First-principles data

Calculations on C32H28Cl2CuN4O2 [P-1] with r2SCAN+rVV10 yield a hole effective mass along the c axis of 9.1 m_e and an effective mass of holes at 12° to the bc-plane normal of 49 m_e.

In experiments on RuSi (phase not stated), the formation enthalpy is -67 kJ/mol, or -0.347 eV/atom (298 K). With r2SCAN, we obtain for RuSi (ruthenium monosilicide) [Immm] a heat of formation of -0.61 eV/atom.

Calculations on CaAgBr4 [P2_1/c] with r2SCAN+rVV10 yield a mean Bader atomic volume of silver of 18.2 Å^3, a mean Bader atomic volume of calcium of 13.6 Å^3 and a mean Bader atomic volume of bromine of 36.4 Å^3.

With r2SCAN, we obtain for BaPd2Pt [R-3m] a ħω_p (intraband, unscreened) of 1.87 eV, a lowest of the three principal unscreened plasma energies of 1.81 eV, an energy of the lowest plasmon mode of 21.59 eV, a solar absorptance of an opaque sample of 45 %, a visible light transmission (VLT) through a 10 nm film of 23 % and a hyperbolic window width of 0.00 eV.

With r2SCAN, we obtain for Ca4HfN4 [P-1] a V/N of 16.8 Å^3/atom.

With HSE06, we obtain for HoNiP [P6_3/mmc] (remark: 4f levels left out) a calculated energy gap of 0.00 eV.

With r2SCAN shifted to the HSE06 gap, we obtain for Sc2MoO6 [P42/mnm] a long-wavelength limit of the optical refractive index n∞ of 2.34, an electronic contribution to the dielectric constant of 5.50, a refractive index n (λ = 589 nm) of 2.47, a double refraction at long wavelengths of 0.084, a 589 nm birefringence of 0.078 and an Abbe number of 13.

With r2SCAN+rVV10, we obtain for Ba2CuAuP2 [P-6m2] (remark: metallic, and in good metals electrons carry most of the heat) a Wiedemann–Franz estimate of the electron thermal conductivity in PBEsol at 300 K of 14 W m⁻¹ K⁻¹, a ratio of bulk to shear moduli (K/G) of 1.80, a vl of 4.15 km/s, a S-wave velocity VS of 2.34 km/s, an average sound speed v_avg of 2.61 km/s, a θD of 268 K and a minimum phonon thermal conductivity of 0.59 W m⁻¹ K⁻¹.